Simulation summary

monoclinic TiNb5C6 [C2/m]
functional: r2SCAN
mean atomic volume: 11.1 Å³ per atom

CoSeCl [C2/m]
functional: r2SCAN+rVV10
mean atomic volume: 18.8 Å³ per atom